compound	case	theory	remark	result
an O vacancy near the interface of SiO2 on the polar faces of GaN	5.8 Å into the amorphous SiO2 from interface 1, the Ga face, (0001), of GaN against SiO2, at a site bonded to 2 Si	DFT (r2SCAN)	one site in one model; one charge is only metastable; includes a wider rearrangement of the stack; not converged with the cell's size; the same calculation in HSE06 missed its lab check	transition level above valence band of GaN (+2/+1) 2.48 eV
Ga vacancy near the interface of Al2O3 on GaN(0001)	in GaN, 1.6 Å from interface 2 (GaN (000-1), N face, against Al2O3), 4 N neighbours	hybrid DFT (HSE06)	one site in one model; the defect moves or rebonds away from this site; not converged with the cell's size; this method missed its lab check	transition level above valence band of GaN (+4/+3) 0.44 eV; transition level below conduction band of GaN (+4/+3) 2.77 eV; transition level above valence band of amorphous Al2O3 (+4/+3) 1.89 eV; transition level below conduction band of amorphous Al2O3 (+4/+3) 3.54 eV